{"compound": "amorphous Al2O3 between TaN(001) electrodes with 4.8 more O per nm²", "system": "Al atom (bonded to 5 O at 1.90 to 1.97 Å and 1 F at 1.91 Å; bonded to the added F; 4.0 Å into the amorphous Al2O3 from the electrode's outer plane) at F on O's site (2.1 Å into the amorphous Al2O3 from the electrode's outer plane) in a stack", "method": "LAK ΔSCF on r2SCAN geometries", "remark": "atoms' shifts narrowly missed their lab check; one small model of the interface; the stack has a lower, rebuilt form; the oxide's binding energies are probably too high", "core-level Al 2p binding energy (from the Fermi level, calibrated to one measured line) [eV]": 76.28}
{"compound": "Cu substituting for Mo at the coincidence interface of tetragonal MoSi2(110) with N-terminated wurtzite AlN(000-1)", "system": "one solute atom per 0.71 nm², matched at 4:9 surface cells, rotated by 0.1°, AlN strained by -2.8% and -3.1%", "method": "DFT-r2SCAN", "remark": "not checked against measurements; an idealized interface, with no sites tried inside the AlN; may depend strongly on the coverage; the conductor would break within itself first; the fracture surfaces are metastable; includes a transfer of charge that parted faces wouldn't have", "free-surface segregation energy from a substitutional site in bulk MoSi2 (negative if bound) (solute on the AlN fracture surface) [eV]": -4.15}
{"compound": "an extra He atom in amorphous Ti37Al27C36", "system": "mean over cells, without zero-point energy", "method": "RPBE on rescaled r2SCAN geometries", "remark": "not checked against measurements; a site's energy may be too low, if the glass itself settled; a cell of the glass isn't fully settled; the settled glass's own saddles weren't calculated, which makes the barrier unsure; a most stable site has a host atom moved to another place, and a lower one may have been missed; for H in metallic glasses such barriers are mostly above the measured ones; a learned potential made the glass", "activation energy of diffusion [eV]": 1.31}
{"compound": "clean GaSb(110)", "system": "neutral Mg atom on Ga's site, 1.58 nm² cell", "method": "r2SCAN+rVV10", "Bader charge of the Mg atom (in the top atomic layer) [e]": 1.48, "Bader charge of the Mg atom (in the second atomic layer) [e]": 1.53, "Bader charge of the Mg atom (in the third atomic layer) [e]": 1.54, "Bader charge of the Mg atom (in the fourth atomic layer) [e]": 1.54, "Bader charge of the Mg atom (in the sixth atomic layer) [e]": 1.54}